Calculated properties

According to DFT (LDA), the orthorhombic Hg3 S1 Te2 (100) surface in Imm2 (11.2 Å thick) has a surface energy γ of 0.3 J/m².
According to r²SCAN+D3(BJ)-ATM, the orthorhombic Br1 F1 O1 Sn2 (110) surface in Cmme (5.1 Å thick) has a surface energy γ of 0.2 J/m².
At the DFT (PBEsol) level, the trigonal Br6 Na1 Rb1 Te1 (112̄0) surface in P312 (11.0 Å thick) shows a surface energy γ of 0.2 J/m².
According to DFT (PBEsol), the (100) surface of Hf3C2O in C2/m (14.6 Å film) has a surface energy γ of 2.7 J/m².